First-principles data

amorphous phase of In-Ga-Zn-O with 10:1:1 cation stoichiometry, O atom (bonded to 3 In and 1 Zn; 3.14 Å from the defect) at interstitial H (charge -1; as a hydroxyl; nearest metals In at 2.5 Å, In at 2.6 Å, In at 2.8 Å, In at 2.8 Å and Zn at 3.4 Å) by LAK on r²SCAN geometries (remark: such values missed their lab check; a learned potential made the glass; it may ionize in a larger cell; metals trap two of the electrons, and in HSE06 such forms are almost never as stable as charge +1) → quadrupole coupling C_Q of ¹⁷O 2.01 MHz